First-principles data

zinc-blende GaSb (F-43m, #216), P_Ga defect, with the pure elements as reservoirs by rev-vdW-DF2 with HSE06 band edges (remark: an unsure finite-size correction; not checked against measurements) → E_form (EF at midgap) 1.85 eV, defect charge state q (EF at midgap) 0.00 e
hydroxylated α-Al2O3(0001) surface with 15.3 bridging OH groups per nm², band of the symmetric Si-C stretch of CH3 bonded to Si (one mode per cell) at the reacting site after the step O-H* + SiMe3(NMe2) → O-SiMe3* + HNMe2, 1.4 nm² cell by r2SCAN+rVV10 (remark: not checked against measurements; the product may have lower forms) → IR intensity per cell from the dynamic dipole normal to the surface 1.0 km/mol